Computed values

r²SCAN run on In2O3 in the amorphous state, O atom (bonded to 3 In; to 4 In without the defect; 2.77 Å from the defect) at interstitial H (charge -1; as a hydroxyl; nearest metals In at 2.5 Å, In at 2.7 Å, In at 2.8 Å, In at 2.9 Å and In at 2.9 Å) (remark: not checked against measurements; a learned potential made the glass; it may ionize in a larger cell; metals trap two of the electrons, and in HSE06 such forms are almost never as stable as charge +1; includes a lasting rearrangement of the glass; without the cell's charged background, about 0.2 eV higher per unit of positive charge; with the core hole its sign may differ) finished: initial-state O 1s binding-energy shift (relative to its element's mean in the defect-free film) = -0.29 eV, initial-state O 1s binding-energy shift (relative to the same atom without the defect) = -0.14 eV
r²SCAN run on amorphous In-Ga oxide (In:Ga = 1:5), O atom (bonded to 1 In and 3 Ga; 3.06 Å from the defect) at interstitial H (charge -1; as a hydroxyl; nearest metals In at 2.5 Å, Ga at 2.6 Å, Ga at 2.6 Å, In at 3.0 Å and Ga at 3.2 Å) (remark: not checked against measurements; a learned potential made the glass; metals trap two of the electrons, and in HSE06 such forms are almost never as stable as charge +1; without the cell's charged background, about 0.2 eV higher per unit of positive charge; with the core hole its sign may differ) finished: initial-state O 1s binding-energy shift (relative to its element's mean in the defect-free film) = 0.66 eV, initial-state O 1s binding-energy shift (relative to the same atom without the defect) = -0.14 eV